First-principles data

compound, symmetry, functional, remark, magnetic moment per atom [μB per atom]
BiKP2S6, "P2_1, monoclinic", DFT (r2SCAN), -, 0.0
VNbO4, "P-42_1m, tetragonal", r²SCAN+U, -, 0.0
VAg3O4, "C2/c, monoclinic", r²SCAN+U, -, 0.0
VCrLi2O4, "P2/m, monoclinic", r²SCAN+U, the magnetic order is undecided, 0.1
Sn3Ir2Rh, "P6_3/mmc, hexagonal", DFT (r2SCAN), -, 0.0
Al2CuNaTe4, "C2/m, monoclinic", DFT (r2SCAN), -, 0.0
Cs2Hf3O6(O2), P21/m, r²SCAN0, -, 0.0
TiPd2O6, "P2_1/m, monoclinic", DFT (r2SCAN), -, 0.0
Mo9In2Cu2Se11, "C2/c, monoclinic", hybrid DFT (HSE06), -, 0.0
KP3, "P1, triclinic", hybrid DFT (HSE06), -, 0.0
CrVO4-type VFeO4, -, r²SCAN+U, -, 0.0
Zr2ScN3, "P4/nmm, tetragonal", DFT (r2SCAN), -, 0.0
GaVO4, Cmcm, DFT (r2SCAN), -, 0.0
Pt7Al3O6, P3m1, DFT (r2SCAN), -, 0.0
GdSiBO5, "P3_1, trigonal", DFT (r2SCAN), the magnetic order is undecided, 0.9
Zn5HgSi6As12, "I-4, tetragonal", r²SCANh, -, 0.0
CdHg3Sr2O6, "C2/m, monoclinic", SCAN, -, 0.0
PaYO4, "I4_1/amd, tetragonal", DFT (r2SCAN), -, 0.0
InHgAgS3, "C222_1, orthorhombic", r²SCAN+rVV10, -, 0.0
BiSb2Te3, P-3m1, r²SCAN+rVV10, -, 0.0
Cu3Sn2Sb, P63/mmc, r²SCAN+rVV10, -, 0.0
Bi2Th2O6Se, I4/mmm, hybrid DFT (HSE06), -, 0.0
Sn17Hg2, "Fd-3m, cubic", r²SCAN+rVV10, -, 0.0
K2CuVSe2S2, C2, DFT (r2SCAN), -, 0.0
CsTaO3, R-3, hybrid DFT (HSE06), -, 0.0
Cu2SrGe2O7, "Pnma, orthorhombic", r²SCAN+U, -, 0.0
V3Ti2RbO12, "R-3c, rhombohedral", r²SCAN+U, -, 0.0
Ti4HgCa3O12, "P4_22_12, tetragonal", r²SCANh, -, 0.0